First-principles data

amorphous Na2Si2O5, reaction Na-O + H2 → Na-H + H-O of one molecule with one Na-O bond, at one 2.23 Å bond picked as typical, with the attacked Na bonded to 5 O, and the leaving O to 1 Si and 3 Na at angles of 97°, 97° and 134° to the bond, with the molecule beside it, before it reacts by r2SCAN+rVV10 (remark: a learned potential made the glass) → distance from the attacked Na to the leaving O 2.22 Å, distance from the attacked Na to the molecule's attacking H 2.52 Å, distance from the molecule's attacking H to the transferred H 0.76 Å, distance from the leaving O to the transferred H 3.12 Å